compound	symmetry	system	method	remark	density of states within about 0.2 eV of the Fermi energy [states/eV per atom]
Al3In5Ba2	P-4m2	at 1.5 GPa	LDA	doubtful	0.279
TiVIr6	P-6m2	at 20 GPa	r²SCAN	-	0.484
Ag3Cd	P63/mmc	+1.5% biaxial strain parallel to (0001), zero out-of-plane strain	MVS	-	0.252
ZnSn4Te5	I4/mmm	-	mTASK	-	0.041